Simulation summary

crystal, symmetry, system, theory, computed max. energy gap near EF [eV], computed occupied-unoccupied gap [eV]
Ba₂ZnReO₆, "Fm3̄m, cubic", "neutral missing O atom, 40-site supercell", DFT (r2SCAN), 1.511, 0.000